Relaxed structures from a DFT study of Au on Al's site at the Al core of the 30° Shockley partial in AlSb (F-43m)

They can include metastable forms and reference structures, such as a clean host or a free molecule. Learned potentials proposed many of the starting structures, and made any amorphous part.

The defect in the dipole's cell (Al287AuSb288, charge -1, net moment 1 μB), relaxed in r2SCAN:
576
Lattice="23.3494 -21.4254 1.0394 22.1577 21.4254 -0.9375 0 0 17.4789" pbc="T T T"
Sb 13.61 10.242 -0.4
Al 16.151 11.13 -0.267
Al 31.296 11.153 -0.325
Sb 18.73 6.684 -0.21
Sb 26.316 6.671 -0.165
Al 21.259 7.566 -0.17
Al 28.832 7.558 -0.22
Sb 21.229 10.241 -0.192
Sb 28.794 10.23 -0.234
Al 23.755 11.128 -0.183
Sb 16.176 13.811 -0.248
Sb 23.756 13.803 -0.152
Al 18.715 14.7 -0.168
Al 26.277 14.696 -0.18
Sb 23.88 3.108 -0.078
Al 18.798 4.01 -0.135
Al 26.394 3.998 -0.095
Sb 18.778 17.376 -0.086
Sb 26.305 17.371 -0.101
Al 21.318 18.281 -0.05
Al 16.548 0.448 0.043
Al 31.765 0.461 0.05
Sb 14.083 -0.477 0.1
Sb 29.209 -0.449 0.095
Al 24.014 0.436 0.056
Al 14.125 -3.156 0.287
Al 29.287 -3.125 0.277
Sb 31.909 -7.572 0.428
Sb 34.474 -3.923 0.433
Al 11.684 -6.839 0.498
Al 34.44 -6.622 0.528
Sb 11.69 -4.211 0.503
Sb 9.137 -7.62 0.645
Al 6.655 -3.137 0.777
Al 37.048 -3.056 0.841
Sb 6.723 -0.448 0.961
Al 4.264 0.474 1.042
Sb 37.132 -0.404 1.142
Sb 44.875 -0.464 1.155
Al 42.38 0.445 1.205
Sb 4.608 3.136 1.315
Al 7.181 3.997 1.4
Sb 7.238 6.681 1.497
Al 37.651 4.155 1.604
Sb 37.655 6.802 1.649
Al 9.79 7.538 1.699
Sb 12.436 3.065 1.822
Al 32.591 7.632 1.81
Sb 32.569 10.29 1.833
Al 12.342 11.162 1.761
Sb 14.911 6.676 1.868
Sb 17.428 10.246 1.932
Sb 35.188 3.33 1.951
Al 14.963 3.996 1.952
Al 30.165 4.005 2.033
Sb 22.529 6.674 2.023
Sb 30.101 6.681 1.956
Al 17.446 7.567 1.961
Al 25.05 7.56 2.018
Sb 25.015 10.232 1.999
Al 19.961 11.132 1.99
Al 27.533 11.119 1.958
Sb 19.974 13.809 2.02
Sb 27.524 13.789 1.988
Al 22.504 14.7 2.043
Sb 10.406 -0.662 2.074
Sb 20.081 3.116 2.072
Sb 27.66 3.107 2.094
Al 22.602 4.001 2.092
Sb 22.555 17.375 2.127
Al 25.081 18.283 2.109
Sb 25.312 -0.457 2.237
Al 12.793 0.43 2.241
Al 20.246 0.447 2.242
Al 27.822 0.435 2.212
Al 22.922 -17.392 2.345
Sb 17.743 -0.449 2.276
Sb 20.405 -18.298 2.373
Sb 22.992 -14.716 2.434
Al 25.519 -13.828 2.449
Sb 22.934 -4.009 2.38
Al 17.875 -3.121 2.398
Al 25.456 -3.128 2.392
Sb 32.816 -0.528 2.408
Al 18.004 -13.769 2.496
Sb 25.543 -11.151 2.482
Sb 17.993 -11.106 2.528
Al 28.076 -10.272 2.534
Al 20.508 -10.231 2.48
Sb 20.478 -7.562 2.464
Sb 28.064 -7.595 2.508
Al 15.422 -6.698 2.54
Al 22.997 -6.681 2.451
Sb 15.375 -4.026 2.482
Sb 30.56 -4.039 2.499
Al 30.597 -6.713 2.59
Al 10.399 -3.257 2.641
Al 33.107 -3.166 2.585
Au 35.124 0.735 2.627
Sb 33.164 -11.189 2.691
Al 12.939 -10.282 2.666
Sb 12.925 -7.625 2.698
Sb 35.709 -7.566 2.744
Al 7.877 -6.745 2.847
Sb 7.886 -4.086 2.915
Al 38.254 -6.694 2.962
Sb 38.305 -4.014 3.027
Al 40.864 -3.134 3.139
Al 8.176 0.437 3.077
Sb 3.062 -0.46 3.227
Sb 41.064 -0.457 3.343
Al 38.547 0.434 3.301
Al 0.572 0.455 3.282
Sb 8.497 3.079 3.575
Sb 38.829 3.108 3.721
Al 11.076 3.905 3.94
Sb 11.074 6.611 3.914
Al 36.369 7.633 3.853
Al 33.844 4.25 4.03
Sb 33.818 6.877 4.022
Al 13.609 7.547 4.029
Sb 13.611 10.244 3.972
Al 31.311 11.147 4.043
Al 28.836 7.572 4.143
Sb 28.799 10.243 4.134
Al 16.148 11.141 4.104
Sb 16.166 13.827 4.122
Sb 16.263 3.109 4.177
Sb 31.423 3.117 4.211
Al 18.793 4.001 4.238
Sb 18.727 6.677 4.161
Sb 26.322 6.673 4.202
Al 21.257 7.562 4.201
Sb 21.231 10.238 4.177
Al 23.757 11.128 4.187
Sb 23.765 13.804 4.217
Al 18.707 14.707 4.203
Al 26.288 14.699 4.189
Sb 23.878 3.11 4.289
Al 26.389 3.999 4.269
Sb 18.76 17.386 4.287
Sb 26.336 17.377 4.266
Al 21.299 18.283 4.321
Sb 21.538 -0.451 4.423
Al 16.434 0.442 4.435
Al 24.042 0.439 4.412
Sb 24.162 -18.293 4.526
Al 26.701 -17.393 4.547
Sb 13.92 -0.468 4.522
Sb 28.963 -0.477 4.465
Al 31.434 0.422 4.451
Al 19.165 -17.394 4.579
Sb 26.778 -14.716 4.637
Al 21.736 -13.82 4.628
Sb 24.256 -7.583 4.646
Sb 19.15 -4.013 4.583
Sb 26.726 -4.031 4.602
Al 21.66 -3.122 4.555
Al 29.252 -3.139 4.648
Sb 19.22 -14.714 4.663
Al 29.32 -13.837 4.711
Sb 29.354 -11.154 4.732
Sb 21.752 -11.143 4.663
Al 24.276 -10.258 4.664
Al 16.722 -10.24 4.724
Sb 16.697 -7.573 4.713
Al 19.209 -6.684 4.65
Al 26.784 -6.705 4.679
Al 14.1 -3.138 4.661
Sb 14.215 -11.14 4.826
Sb 31.904 -7.579 4.801
Sb 34.466 -3.966 4.82
Al 31.895 -10.271 4.853
Al 11.641 -6.706 4.874
Al 34.443 -6.659 4.909
Sb 11.604 -4.026 4.883
Sb 9.136 -7.614 5.015
Al 6.703 -3.15 5.143
Al 34.874 0.788 5.145
Al 37.023 -3.085 5.195
Sb 6.916 -0.467 5.274
Al 4.405 0.451 5.381
Sb 44.779 -0.457 5.534
Sb 37.247 -0.409 5.5
Al 42.271 0.453 5.579
Sb 4.632 3.124 5.677
Al 7.196 3.993 5.753
Al 37.592 4.076 5.912
Sb 7.246 6.677 5.857
Sb 37.619 6.739 6.01
Sb 35.079 3.26 6.135
Al 9.796 7.537 6.065
Al 12.344 11.158 6.136
Sb 12.407 3.048 6.204
Sb 14.903 6.662 6.242
Al 32.57 7.659 6.237
Sb 32.562 10.311 6.232
Al 14.948 3.976 6.329
Sb 30.085 6.694 6.33
Al 17.44 7.559 6.33
Sb 17.427 10.241 6.296
Al 27.534 11.115 6.331
Sb 20.087 3.115 6.442
Al 30.142 4.019 6.372
Sb 22.533 6.673 6.392
Al 25.053 7.557 6.386
Sb 25.016 10.23 6.369
Al 19.961 11.128 6.357
Sb 19.977 13.806 6.381
Sb 27.521 13.785 6.363
Al 22.507 14.7 6.407
Sb 27.641 3.11 6.467
Al 22.607 4 6.464
Sb 22.561 17.376 6.483
Al 25.088 18.285 6.466
Sb 17.768 -0.453 6.599
Sb 25.253 -0.466 6.639
Sb 32.897 -0.402 6.556
Al 20.265 0.446 6.588
Al 27.743 0.437 6.636
Al 22.909 -17.393 6.722
Al 12.648 0.413 6.722
Sb 20.385 -18.298 6.754
Sb 22.986 -14.715 6.806
Al 25.514 -13.821 6.822
Sb 20.466 -7.576 6.839
Al 22.985 -6.692 6.825
Sb 15.377 -4.029 6.835
Sb 22.922 -4.019 6.756
Al 17.877 -3.124 6.758
Al 25.441 -3.136 6.768
Al 17.972 -13.804 6.859
Sb 17.975 -11.133 6.899
Sb 25.545 -11.143 6.853
Al 28.08 -10.261 6.907
Al 20.492 -10.249 6.852
Sb 28.076 -7.58 6.878
Al 15.426 -6.7 6.901
Sb 30.577 -4.001 6.866
Al 33.108 -3.064 6.914
Al 12.937 -10.281 7.016
Sb 12.927 -7.625 7.013
Al 30.611 -6.686 6.959
Sb 33.166 -11.191 7.062
Sb 35.711 -7.572 7.127
Al 7.874 -6.754 7.224
Al 10.383 -3.254 7.16
Al 38.247 -6.675 7.334
Sb 7.873 -4.096 7.313
Sb 38.279 -3.983 7.415
Al 40.843 -3.122 7.513
Sb 3.092 -0.454 7.534
Al 0.595 0.456 7.596
Al 8.025 0.465 7.557
Sb 10.397 -0.654 7.705
Sb 40.948 -0.436 7.739
Al 38.42 0.505 7.827
Sb 8.466 3.101 7.958
Sb 38.757 3.16 8.105
Al 36.362 7.613 8.22
Al 11.061 3.909 8.318
Sb 11.068 6.614 8.287
Sb 13.613 10.241 8.343
Al 33.85 4.059 8.378
Sb 33.85 6.731 8.369
Al 13.606 7.545 8.4
Al 31.293 11.158 8.428
Sb 16.279 3.109 8.545
Sb 18.734 6.682 8.529
Al 28.826 7.561 8.526
Sb 21.232 10.24 8.546
Sb 28.792 10.233 8.51
Al 16.151 11.138 8.465
Sb 16.173 13.825 8.479
Sb 31.376 3.141 8.57
Al 18.802 4.008 8.607
Sb 26.312 6.672 8.579
Al 21.263 7.564 8.571
Al 23.758 11.126 8.558
Sb 23.758 13.802 8.586
Al 18.714 14.707 8.563
Al 26.279 14.694 8.56
Sb 18.774 17.385 8.639
Sb 26.308 17.369 8.637
Al 31.577 0.483 8.703
Sb 23.876 3.107 8.666
Al 26.388 4 8.65
Al 21.314 18.286 8.679
Sb 14.085 -0.476 8.842
Sb 21.496 -0.453 8.811
Sb 29.081 -0.456 8.791
Al 16.551 0.447 8.786
Al 24.001 0.435 8.81
Sb 24.171 -18.294 8.886
Al 19.128 -17.393 8.948
Al 26.711 -17.394 8.905
Al 21.646 -3.125 8.929
Sb 19.204 -14.715 9.032
Sb 26.783 -14.716 9
Al 21.725 -13.823 8.997
Sb 21.75 -11.146 9.032
Al 24.275 -10.257 9.034
Sb 24.261 -7.581 9.015
Al 19.195 -6.688 9.022
Al 26.789 -6.697 9.047
Sb 19.134 -4.015 8.955
Sb 26.736 -4.02 8.97
Al 14.125 -3.154 9.029
Al 29.263 -3.124 9.016
Al 29.327 -13.843 9.076
Sb 29.358 -11.156 9.1
Al 16.708 -10.252 9.093
Sb 16.682 -7.581 9.086
Sb 14.194 -11.145 9.193
Al 31.897 -10.265 9.221
Sb 31.907 -7.569 9.17
Al 11.684 -6.837 9.241
Sb 11.691 -4.209 9.246
Sb 34.454 -3.916 9.172
Al 34.438 -6.622 9.27
Sb 9.137 -7.616 9.392
Al 6.658 -3.138 9.517
Al 37.016 -3.056 9.616
Sb 6.727 -0.449 9.696
Al 4.267 0.474 9.772
Sb 44.838 -0.455 9.867
Al 42.332 0.454 9.901
Sb 37.157 -0.39 10.032
Sb 4.611 3.136 10.053
Al 7.183 3.998 10.138
Sb 7.24 6.682 10.236
Al 37.569 4.085 10.343
Sb 37.618 6.745 10.389
Al 9.792 7.54 10.438
Al 12.343 11.167 10.501
Sb 12.437 3.064 10.562
Sb 35.066 3.261 10.574
Sb 14.913 6.674 10.608
Al 32.59 7.62 10.566
Sb 32.571 10.28 10.581
Al 14.964 3.994 10.692
Sb 30.097 6.681 10.702
Al 17.447 7.567 10.696
Sb 17.429 10.247 10.663
Sb 25.015 10.231 10.743
Al 19.962 11.133 10.725
Al 27.534 11.117 10.705
Sb 27.523 13.788 10.731
Sb 10.403 -0.661 10.821
Sb 20.086 3.115 10.817
Sb 27.658 3.106 10.841
Al 22.608 3.999 10.841
Al 30.161 4.007 10.789
Sb 22.532 6.673 10.767
Al 25.053 7.557 10.766
Sb 19.974 13.811 10.752
Al 22.504 14.702 10.777
Al 25.08 18.284 10.843
Sb 32.731 -0.457 10.926
Sb 22.554 17.379 10.857
Sb 25.308 -0.46 10.99
Sb 17.746 -0.449 11.022
Al 12.79 0.429 10.983
Al 20.25 0.446 10.994
Al 27.817 0.434 10.974
Sb 20.383 -18.297 11.106
Al 22.908 -17.394 11.078
Sb 22.929 -4.015 11.122
Al 17.875 -3.122 11.14
Al 25.45 -3.131 11.136
Sb 22.986 -14.717 11.17
Al 17.971 -13.802 11.235
Al 25.516 -13.827 11.187
Sb 25.543 -11.149 11.221
Al 20.493 -10.247 11.219
Sb 20.47 -7.574 11.204
Sb 28.069 -7.588 11.246
Al 22.989 -6.688 11.191
Sb 15.375 -4.028 11.223
Sb 30.562 -4.018 11.237
Sb 17.976 -11.132 11.266
Al 28.077 -10.266 11.273
Al 15.421 -6.7 11.281
Al 30.602 -6.696 11.33
Al 33.088 -3.086 11.295
Sb 33.166 -11.187 11.43
Al 12.94 -10.289 11.409
Sb 12.925 -7.63 11.439
Al 10.397 -3.255 11.383
Al 35.053 0.717 11.372
Sb 35.713 -7.56 11.484
Al 7.876 -6.745 11.594
Al 38.262 -6.699 11.699
Sb 7.885 -4.085 11.658
Sb 38.318 -4.019 11.771
Al 8.173 0.437 11.819
Al 40.88 -3.14 11.878
Sb 3.058 -0.457 11.951
Al 0.566 0.458 11.995
Sb 41.14 -0.47 12.091
Al 38.647 0.409 12.161
Sb 8.496 3.079 12.315
Sb 38.802 3.104 12.468
Al 36.371 7.616 12.6
Al 11.075 3.905 12.678
Sb 11.074 6.611 12.653
Sb 13.611 10.243 12.71
Al 33.881 4.176 12.788
Sb 33.836 6.816 12.756
Al 13.608 7.547 12.767
Al 16.152 11.131 12.837
Al 31.315 11.137 12.791
Sb 16.262 3.108 12.917
Sb 18.726 6.679 12.899
Sb 26.329 6.669 12.95
Al 21.255 7.564 12.941
Al 28.845 7.563 12.898
Sb 21.229 10.241 12.915
Sb 28.802 10.235 12.88
Al 23.755 11.13 12.927
Sb 16.174 13.813 12.854
Al 18.712 14.7 12.941
Al 26.284 14.702 12.929
Sb 23.891 3.109 13.038
Sb 31.44 3.104 12.957
Al 18.792 4.003 12.978
Al 26.406 3.994 13.027
Sb 23.761 13.807 12.955
Sb 18.771 17.376 13.026
Sb 26.331 17.38 13.004
Al 21.307 18.282 13.058
Sb 29.042 -0.463 13.201
Sb 21.554 -0.449 13.174
Al 16.43 0.442 13.176
Al 24.065 0.438 13.175
Al 31.543 0.411 13.156
Sb 24.158 -18.29 13.256
Al 19.143 -17.395 13.315
Al 26.699 -17.391 13.28
Sb 19.152 -4.014 13.323
Sb 26.735 -4.024 13.342
Al 21.662 -3.121 13.298
Sb 13.917 -0.469 13.263
Sb 19.214 -14.716 13.401
Sb 26.78 -14.713 13.373
Al 21.732 -13.822 13.365
Al 29.322 -13.832 13.448
Sb 21.751 -11.144 13.401
Al 24.275 -10.256 13.402
Sb 24.259 -7.58 13.384
Al 19.209 -6.686 13.39
Al 26.788 -6.699 13.418
Al 14.098 -3.139 13.401
Al 29.261 -3.128 13.392
Sb 29.359 -11.147 13.47
Al 16.72 -10.248 13.464
Sb 16.697 -7.579 13.452
Sb 31.916 -7.564 13.537
Sb 34.483 -3.911 13.536
Sb 14.215 -11.154 13.565
Al 31.9 -10.26 13.591
Al 11.64 -6.708 13.613
Al 34.45 -6.618 13.635
Sb 11.602 -4.028 13.624
Sb 9.137 -7.621 13.758
Al 6.698 -3.147 13.882
Al 37.074 -3.102 13.966
Sb 6.906 -0.465 14.012
Al 35.139 0.711 13.994
Al 4.394 0.453 14.115
Sb 44.829 -0.461 14.269
Al 42.34 0.454 14.324
Sb 37.469 -0.477 14.382
Sb 4.627 3.126 14.413
Al 7.192 3.994 14.49
Sb 7.245 6.678 14.595
Al 37.619 4.081 14.687
Sb 37.636 6.744 14.758
Al 9.794 7.538 14.802
Sb 12.404 3.047 14.943
Sb 35.136 3.224 14.913
Al 12.341 11.166 14.87
Sb 14.901 6.662 14.98
Al 32.6 7.616 14.981
Sb 17.425 10.239 15.036
Sb 32.574 10.278 14.969
Al 14.944 3.976 15.067
Al 30.191 3.992 15.142
Sb 22.532 6.675 15.132
Sb 30.107 6.671 15.079
Al 17.438 7.559 15.069
Al 25.053 7.559 15.127
Sb 25.013 10.232 15.108
Al 19.959 11.127 15.097
Al 27.532 11.116 15.07
Sb 19.976 13.804 15.124
Sb 27.518 13.786 15.102
Al 22.505 14.7 15.147
Sb 20.087 3.118 15.181
Sb 27.679 3.103 15.221
Al 22.607 4.002 15.204
Sb 22.56 17.376 15.226
Al 25.086 18.287 15.208
Sb 17.768 -0.453 15.338
Sb 33.008 -0.392 15.296
Al 20.264 0.448 15.327
Sb 25.324 -0.456 15.39
Al 27.841 0.432 15.397
Sb 20.388 -18.292 15.483
Al 22.911 -17.389 15.454
Sb 22.991 -14.711 15.542
Sb 22.933 -4.011 15.496
Al 17.877 -3.124 15.496
Al 25.455 -3.129 15.51
Al 12.643 0.412 15.463
Al 17.984 -13.796 15.603
Al 25.518 -13.817 15.558
Sb 17.982 -11.127 15.639
Sb 25.549 -11.139 15.59
Al 28.084 -10.256 15.644
Al 20.498 -10.242 15.591
Sb 20.473 -7.57 15.578
Sb 28.084 -7.575 15.615
Al 15.426 -6.702 15.639
Al 22.992 -6.685 15.564
Sb 15.378 -4.031 15.574
Sb 30.598 -3.994 15.601
Al 30.619 -6.678 15.696
Al 33.133 -3.052 15.658
Sb 33.166 -11.189 15.798
Al 12.939 -10.285 15.752
Sb 12.928 -7.629 15.75
Sb 35.709 -7.563 15.855
Al 10.379 -3.255 15.899
Al 7.872 -6.753 15.961
Al 38.261 -6.712 16.075
Sb 7.869 -4.095 16.051
Sb 38.314 -4.04 16.159
Al 40.866 -3.137 16.259
Sb 3.1 -0.454 16.279
Al 0.607 0.457 16.348
Al 8.015 0.467 16.296
Sb 10.388 -0.654 16.449
Sb 41.098 -0.461 16.5
Al 38.61 0.474 16.62
Sb 8.462 3.102 16.696
Sb 38.809 3.155 16.859
Sb 11.065 6.614 17.025
Al 36.375 7.626 16.961
Al 11.058 3.91 17.057
Sb 33.881 6.701 17.126
Al 13.603 7.547 17.137
Al 33.946 4.014 17.186
Sb 16.276 3.11 17.283
Sb 31.454 3.115 17.344
Sb 21.506 -0.45 17.542
Sb 24.171 -18.291 17.623
Al 26.71 -17.393 17.643
Al 19.158 -17.382 17.693
Sb 26.783 -14.715 17.738
Al 21.741 -13.814 17.736
Sb 19.138 -4.01 17.693
Sb 26.753 -4.011 17.709
Al 21.65 -3.121 17.666
Sb 19.225 -14.703 17.774
Al 29.327 -13.843 17.814
Sb 29.358 -11.157 17.839
Sb 21.76 -11.137 17.771
Al 16.714 -10.245 17.833
Al 24.283 -10.249 17.772
Sb 16.685 -7.575 17.824
Sb 24.271 -7.572 17.753
Al 19.199 -6.683 17.76
Al 26.799 -6.689 17.785
Sb 14.199 -11.134 17.931
Al 31.898 -10.266 17.959
